RbNiO2 (space group C2/m) by r2SCAN+U, with faces that a learned potential relaxed and DFT didn't → formation energy of a 5 nm particle, from slabs that a learned potential relaxed and DFT didn't -1.160 eV per atom
CaNi5 (space group Cmcm, no. 63) by r2SCAN → shear modulus 47 GPa, Young's modulus 124 GPa
O2Ti (space group I4/mmm, no. 139) by r2SCAN+U → bulk modulus 102 GPa; vs experiment: O2Ti (rutile, P42/mnm): bulk modulus 215.5 GPa (adiabatic, ultrasonic)
ordered Ga0.25Al0.75Sb (space group P-43m, no. 215) by r2SCAN+rVV10 → bulk modulus 57 GPa
La2N4SiZn (space group I-4, no. 82) by HSE06 → net moment 0.00 μB/atom
(001) Al4KN3O2 surface (space group P-4m2, no. 115) by band alignment in G0W0 (on r2SCAN's bands) → ionisation energy by G0W0 at the most stable face 2.45 eV, electron affinity by G0W0 -3.77 eV
BaB2O4 (space group Pbcn), (001) surface by r2SCAN+rVV10 → ionization energy 5.77 eV
Ga4Si9P10Te3 (space group Pm-3) by r2SCAN+rVV10 → energy of formation -0.19 eV/atom